According to PBEsol+D3, GaAlO₃ [#160] (P = 1 GPa) has a mean atomic volume of 10.0 A^3/atom.